First-principles data

crystal & symmetry & case & method & nitrogen–sulfur bond distance in the defect center [angstrom] & total spin moment m$_{spin}$ [Bohr magnetons] \\
\hline
monoclinic hafnium oxide & P2$_{1}$/c, monoclinic & S$_{\mathrm{O}}$-N$_{\mathrm{O}}$ complex, charge state +1, 3-fold coordinated O site, C1 symmetry & r2SCAN & 1.723 & 0 \\